## PbZn3S4 (Pm-3m)
DFT-PBEsol results
remark: doubtful: the cell and its end members may not have kept one structure
energy of mixing from PbS and ZnS in the Fm-3m structure: 160.7 meV/atom